According to transition-state theory on CCSD(T)//PBE0-D3(BJ), the gas-phase reaction MoOF3 + NH3 → MoOF2(NH2) + HF (remark: not checked against measurements; the saddle lies below the separated products; the barrier from the reactants' complex may be much higher) has a lg(k′/s⁻¹) at 200 °C and 100 Pa coreactant partial pressure, pseudo-first-order of 1.0, a lg(k′/s⁻¹) at 300 °C and 100 Pa coreactant partial pressure, pseudo-first-order of 1.3 and a lg(k′/s⁻¹) at 400 °C and 100 Pa coreactant partial pressure, pseudo-first-order of 1.5.

At the HSE06 ΔSCF level, a Ga atom (bonded to 4 O at 1.83 to 1.88 Å; 3.0 Å into the amorphous InGaZn4O7 from the interface) in a stack of bilayer of a-Al$_{2}$O$_{3}$ on top of a-InGaZn$_{4}$O$_{7}$ (remark: atoms' shifts narrowly missed their lab check; one small model of the interface) shows a Ga 2p binding energy shift relative to the average inside the amorphous InGaZn$_{4}$O$_{7}$ of 0.15 eV.

According to GGA-PBEsol, Zr-vacancy-assisted migration of Zr-site Ta in rocksalt NZr (path: the lowest for long-range travel) (remark: not checked against measurements) has an activation barrier for hopping of 4.55 eV.

According to one-shot HSE06 on r2SCAN+rVV10 orbitals and geometries, an unsupported 5-cation-layer HfO$_{2}$ ($\bar{1}$11) slab cleaved from the monoclinic P21/c phase (5 H$_{2}$O adsorbed on each surface per 44 Å² cell) (remark: not checked against measurements; some molecules are loosely bound and turn easily; sensitive to the arrangement of H) has an IP − IP_bare (each from the bulk valence band edge and averaged over both faces) of -0.74 eV.